DFT results

When an ultrathin sheet of Re2 S1 Se3 is calculated with PBE, the density of states within about 0.2 eV of the Fermi energy is 0.232 states/eV per atom.
When Ge1 Si1 Ti1 (F222, No. 22) (biaxially strained by -0.5% in the (001) plane) is calculated with PBE, the density of states within about 0.2 eV of the Fermi energy is 0.370 states/eV per atom, the strain energy is 0.678 meV atom⁻¹ and the average of the two in-plane principal stresses (tension taken as positive) is -1.309 GPa.
We ran PBEsol on Co2 Mn1 Ru1 Si2 (P-3m1, No. 164) and found that its density of states within about 0.2 eV of the Fermi energy is 0.429 states/eV per atom, its DOS spin polarization near E_F is 76.77 % and its maximum local spin moment is 3.025 μ_B.
When Bi1 Ga1 Ge1 Se4 (I-4m2, No. 119) is calculated with LDA, the density of states within about 0.2 eV of the Fermi energy is 0.312 states/eV per atom.
When N2 Nb1 Ta1 (P-6m2, No. 187) (same cell size and shape as TaNbC2) is calculated with vdW-DF-C09 (remark: doubtful), the density of states within about 0.2 eV of the Fermi energy is 0.089 states/eV per atom.
When Ge1 Ni2 Si1 (P21/m, No. 11) (ε_biax = +2% in the (001) plane, all other strains zero) is calculated with PBEsol, the density of states within about 0.2 eV of the Fermi energy is 0.275 states/eV per atom and the average of the two in-plane principal stresses (tension taken as positive) is 7.290 GPa.
We ran PBEsol on rock-salt indium phosphide (Fm-3m, No. 225) and found that its density of states within about 0.2 eV of the Fermi energy is 0.524 states/eV per atom, its mean carrier speed at the Fermi energy is 7.479 10⁵ m/s and its E − E_ZB is 176.9 meV atom⁻¹.
We ran r²SCAN on Ge1 Si1 Ta1 Ti1 (Pmmn, No. 59) and found that its density of states within about 0.2 eV of the Fermi energy is 0.416 states/eV per atom.
We ran PBE on 3R-niobium disulfide (R3m, No. 160) and found that its density of states within about 0.2 eV of the Fermi energy is 0.861 states/eV per atom and its mean carrier speed at the Fermi energy is 2.492 10⁵ m/s.
When Ge1 Ni2 Pt2 Si3 (Pm, No. 6) is calculated with PBE, the density of states within about 0.2 eV of the Fermi energy is 0.281 states/eV per atom.
We ran r²SCAN on Hf1 Nb1 O6 Sr2 (I4/m, No. 87) and found that its density of states within about 0.2 eV of the Fermi energy is 0.255 states/eV per atom.
When Heusler Co2FeIn is calculated with PBE (remark: doubtful), the density of states within about 0.2 eV of the Fermi energy is 0.371 states/eV per atom and the DOS spin polarization near E_F is 12.81 %.
We ran vdW-DF-cx on In3 Sb1 Te6 (R3m, No. 160) and found that its density of states within about 0.2 eV of the Fermi energy is 0.297 states/eV per atom.
We ran WC on Heusler MnCo2Si and found that its density of states within about 0.2 eV of the Fermi energy is 0.299 states/eV per atom, its mean carrier speed at the Fermi energy is 5.180 10⁵ m/s, its DOS spin polarization near E_F is 99.96 % and its maximum local spin moment is 3.216 μ_B. In the lab, MnCo2Si (Fm-3m) shows an ordered moment of 3.6 μB (L21, for Mn).
We ran r2SCAN+rVV10 on La1 Li4 Rb1 (P6/mmm, No. 191) (uniaxial strain ε = -2% along [0001]) and found that its density of states within about 0.2 eV of the Fermi energy is 0.805 states/eV per atom, its strain energy is 0.527 meV atom⁻¹ and its uniaxial normal stress (compression negative) is -0.248 GPa.
We ran PBEsol on PdNiSi2 (P21) (-0.75% uniaxial strain along [001]) and found that its density of states within about 0.2 eV of the Fermi energy is 0.310 states/eV per atom and its strain energy is 0.175 meV atom⁻¹.